Simulation summary

amorphous InGaZnO4 of low density (5.53 g/cm³), In atom (neighbours O at 2.03, 2.14, 2.18 and 2.25 Å; nearest metal Zn at 2.96 Å; 1.88 Å from the defect) with the most spin in its sphere at an O vacancy (charge +1; the missing O was bonded to 2 In and 2 Zn; nearest metals In at 1.9 Å, In at 2.2 Å, Zn at 2.4 Å, Zn at 3.1 Å and Zn at 3.6 Å)
functional: HSE06 on r2SCAN geometries
remark: a learned potential made the glass; this form is never the stable one in HSE06
net s spin on the atom (in its PAW sphere): 0.099 electrons
net p spin on the atom (in its PAW sphere): 0.069 electrons
net d spin on the atom (in its PAW sphere): 0.009 electrons